First-principles data

According to DFT (r2SCAN), an interstitial O2 molecule in amorphous InGaZnO4 of low density (5.24 g/cm³) (remark: a learned potential made the glass; not checked against measurements, and a related check on crystals missed) has a σ[ε(0/-2)] across void-adjacent sites of 0.19 eV, a σ[ε(0/-1)] across void-adjacent sites of 0.24 eV and a σ[ε(-1/-2)] across void-adjacent sites of 0.31 eV.